With r2SCAN, we obtain for Al in Fm-3m a crystal density of 2.82 g/cm³, an energy above the convex hull of competing phases of 1 meV/atom, a cohesion energy of 3.59 eV atom⁻¹ and an electronic DOS g(E_F) of 0.37 per eV per atom. Measurements on it find a density of 2.7 g/cm³ (cubic, 293 K) and a cohesive energy of 324 kJ/mol (fcc, 0 K). With r2SCAN, we obtain for CeCoSi2 in Cmcm a crystal density of 6.38 g/cm³, an energy above the convex hull of competing phases of -20 meV/atom, a cohesion energy of 5.24 eV atom⁻¹ and an electronic DOS g(E_F) of 0.80 per eV per atom. With r²SCAN+rVV10, we obtain for Ba2BiI in R-3m a crystal density of 5.50 g/cm³, an energy above the convex hull of competing phases of -15 meV/atom and a cohesion energy of 3.70 eV atom⁻¹. Calculations on Au2HfAl in Fm-3m with PBEsol yield a crystal density of 14.23 g/cm³ and an electronic DOS g(E_F) of 0.28 per eV per atom. With r²SCAN+rVV10, we obtain for KNaTe in P63/mmc a crystal density of 3.24 g/cm³, an energy above the convex hull of competing phases of 42 meV/atom and a cohesion energy of 2.68 eV atom⁻¹. With r2SCAN, we obtain for BaAgP in P63/mmc a crystal density of 5.84 g/cm³, an energy above the convex hull of competing phases of -64 meV/atom and a cohesion energy of 3.65 eV atom⁻¹. Calculations on Li2O in Fm-3m with r2SCAN yield a crystal density of 2.08 g/cm³, an energy above the convex hull of competing phases of -734 meV/atom and a cohesion energy of 3.98 eV atom⁻¹. In experiments on it, the density is 2.013 g/cm³ (CaF2 type) and the cohesive energy is 4.04 eV per atom (cubic, atomization enthalpy at 298 K, thermochemical cycle). With r²SCAN+rVV10, we obtain for TlLuTe2 in R-3m a crystal density of 7.94 g/cm³, an energy above the convex hull of competing phases of -51 meV/atom and a cohesion energy of 4.12 eV atom⁻¹. In experiments on it, the density is 7.73 g/cm³ (α-NaFeO2 type, X-ray density). With r²SCAN+rVV10, we obtain for KLiTe in P63/mmc a crystal density of 3.15 g/cm³, an energy above the convex hull of competing phases of 42 meV/atom and a cohesion energy of 2.90 eV atom⁻¹. With PBE, we obtain for La3Ga in P63/mmc a crystal density of 6.68 g/cm³, an energy above the convex hull of competing phases of 36 meV/atom, a cohesion energy of 4.11 eV atom⁻¹ and an electronic DOS g(E_F) of 1.32 per eV per atom. With r2SCAN, we obtain for Nb4FeSi in P4/mcc a crystal density of 7.79 g/cm³, an energy above the convex hull of competing phases of 79 meV/atom, a cohesion energy of 6.10 eV atom⁻¹ and an electronic DOS g(E_F) of 0.91 per eV per atom. Calculations on MgIr2B2 in I4/mmm with r2SCAN yield a crystal density of 12.30 g/cm³, a cohesion energy of 6.04 eV atom⁻¹ and an electronic DOS g(E_F) of 0.035 per eV per atom. Calculations on zirconium tin carbide MAX phase with r2SCAN yield a crystal density of 7.19 g/cm³, an energy above the convex hull of competing phases of -18 meV/atom, a cohesion energy of 6.44 eV atom⁻¹ and an electronic DOS g(E_F) of 0.39 per eV per atom. When it is measured, the density is 7.16 g/cm³ (211 MAX phase, theoretical density from lattice parameters). With LDA, we obtain for La3In in P63/mmc a crystal density of 7.44 g/cm³ and an electronic DOS g(E_F) of 1.44 per eV per atom. With r2SCAN, we obtain for L12 scandium trialuminide in Pm-3m a crystal density of 3.06 g/cm³, an energy above the convex hull of competing phases of -83 meV/atom, a cohesion energy of 4.18 eV atom⁻¹ and an electronic DOS g(E_F) of 0.30 per eV per atom. Experimentally, it has a density of 3.032 g/cm³ (X-ray density).